rhombohedral RbPrSe$_2$ (space group R$\bar{3}$m, rhombohedral) | MS1 (remark: doubtful: the run may have ended in a false, metastable or unconverged electronic or spin state) | calculated energy band gap 0.00 eV
Ga3Al5N7P (space group P3m1) | SG4 | average volume per atom 11.7 Å3/atom
KSbF6 (space group R-3) | r²SCAN | minimum optical phonon frequency ω$_{min}$ at the Γ point (imaginary modes negative) 90.21 cm⁻¹
monoclinic C$_{14}$H$_{18}$Ag$_2$Cl$_4$N$_2$ (space group C2/m, monoclinic), (001) biaxial strain, ε$_∥$ = +3%, ε$_⊥$ = 0 | HISS | calculated energy band gap 1.90 eV